First-principles data

## RuCo₄Al₅ (space group P4/mmm, No. 123), (101) surface, 11.2 Å slab
DFT-r2SCAN results
remark: doubtful
surface energy γ: 2.6 J m-2

## MoPt3Pd3 (space group P63/m)
DFT-r2SCAN results
unit-cell parameter a: 7.348 angstrom
c lattice constant: 4.504 angstrom
crystallographic density Dx: 15.78 g/cc
mean distance to the closest neighbouring atom: 2.736 angstrom
shortest nearest-neighbor distance: 2.735 angstrom